gas-phase abstraction reaction of Br atoms with Si(CH$_{3}$)$_{4}$ to give Si(CH$_{2}$)(CH$_{3}$)$_{3}$ and HBr by ωB97X-D3(BJ) → C–H bond distance (reacting bond, first reactant) 1.10 Å, Mayer bond order in reactant 1 of the C–H bond involved in the reaction 0.93, first-reactant Hirshfeld net charge on the reacting C -0.24 e